Calculated properties

compound  symmetry  method  V/N [A^3/atom]
La3PtCu  No. 12  r2SCAN  28.3
Au4Cu2ZrPbTe8  No. 38  HSEsol  29.7
Ca2ScSbO6  No. 225  r2SCAN  12.7
Al2C  No. 164  PET-OMat-S (machine-learned potential)  12.3
La4Y2Sn3N2  No. 44  PBEsol  27.2
SrCaAg4Ge2S8  No. 16  HSE06  22.4
SrPbTa2O7  No. 5  SevenNet-l3i5 (machine-learned potential)  18.5
Ba2IrGa  No. 160  HSE12s  37.6